Computed values

Formula; Symmetry; Case; Theory; Calculated band gap [eV]
TiGeO4; Cmmm; (100) plane strained biaxially by -2%; PW91; 1.31
InGa2AlSb4; R3m; -3% strain along the [11-20] axis, no transverse cell relaxation; PBEsol; 0.00
NaO4I; I41/a; under uniaxial strain of -2.4% in the [110] direction; HSE06@PBE; 3.96
AuCuO2; R-3m; -; HSE06; 0.00